Within r²SCAN+rVV10//rev-vdW-DF2, Mo(CO)2 adsorbed on Mo(110) precovered with 11.4 O per nm² (1.75 nm² cell) (remark: the same calculation in rev-vdW-DF2 missed its lab check on clean surfaces; the layer has a lower arrangement that the search missed) is found to have an E_form using solid Mo and CH₄, H₂O and H₂ gases as references of 4.31 eV.
SiBr₂Cl on Si-terminated C54-TiSi₂(111) was studied in optB88-vdW//rev-vdW-DF2 (remark: the same calculation in rev-vdW-DF2 missed its lab check), where its ΔE_form (ref. HCl(g), SiH₄(g), HBr(g), H₂(g)) equals -3.42 eV.
CH₃C(O)CHCHCHCH on Rh(211) was studied in optB88-vdW//rev-vdW-DF2 (remark: the same calculation in rev-vdW-DF2 missed its lab check), where its ΔE_form with CH₄, H₂O and H₂ gases as the energy reference equals 4.54 eV.
Within optB88-vdW//rev-vdW-DF2, CH₃N on the Ni/Si-terminated (111) surface of NiSi (remark: the same calculation in rev-vdW-DF2 missed its lab check) is found to have a ΔE_form with CH₄, NH₃ and H₂ gases as the energy reference of 0.03 eV.
CH3N(C)CH2C(CH)O adsorbed on Ni(111) was studied in r²SCAN+rVV10//rev-vdW-DF2 (remark: the same calculation in rev-vdW-DF2 missed its lab check), where its ΔE_form (ref. CH₄(g), NH₃(g), H₂O(g), H₂(g)) equals 6.19 eV.
an O vacancy near the interface of amorphous Al2O3 on amorphous InGa3Zn2O8 (0.7 Å into the amorphous Al2O3 from interface 1, at a site bonded to 3 Al, Fermi level at the VBM of amorphous InGa3Zn2O8, against O2 molecules) was studied in HISS (remark: one site in one model; a lower structure may be missing; not checked against measurements), where its formation energy, charge state +2 equals -2.47 eV.
Within RPBE//rev-vdW-DF2, SiClI₂ on the Si-terminated IrSi(011) surface (axes b < a < c) (remark: the same calculation in rev-vdW-DF2 missed its lab check; some starts fell apart, so it may be short-lived) is found to have a ΔE_form (ref. HCl(g), SiH₄(g), HI(g), H₂(g)) of -2.76 eV.
Within r²SCAN+rVV10//rev-vdW-DF2, adsorbed C atom on Al₃Sc(111) with mixed Al–Sc termination (remark: the same calculation in rev-vdW-DF2 missed its lab check; an adsorbed atom has sunk below the surface) is found to have a ΔE_form (ref. CH₄(g) and H₂(g)) of 1.51 eV.